Simulation summary

At the HSE06 level, O interstitial near the amorphous Al2O3/amorphous SiO2 interface (z = 0.9 Å into a-Al2O3 (z = 0 at interface 2), nearest bonded atoms 4 Al at q = +2 and 4 Al at q = -2) (remark: one site in one model; the glass itself may hold the carrier; the defect moves or rebonds away from this site; an unsure charge correction; this method missed its lab check) shows a trap energy ET − EV for the +2/0 transition, with respect to the a-Al2O3 valence band of 0.37 eV, a CTL (+2/0) depth below the a-Al2O3 CBM of 5.07 eV, a trap energy ET − EV for the +2/0 transition, with respect to the a-SiO2 valence band of 0.86 eV and a CTL (+2/0) depth below the a-SiO2 CBM of 6.62 eV.